Computed values

1. CrFeSb4 [P2/m], (110) surface, 11.1 Å film: r2SCAN+rVV10 WF 4.69 eV